GaAs(100)-(2×2), ending in As dimers with one H each, surface As atom (bonded to 2 Ga and As; level with the surface's top heavy atom; one of 4 alike) by r2SCAN ΔSCF on r2SCAN+rVV10 geometries (remark: its lab check passed, but had no case like this; its calibration, in a metal, may not carry over) -> core-level As 3d5/2 binding energy (from the vacuum level, calibrated to one measured line) 45.59 eV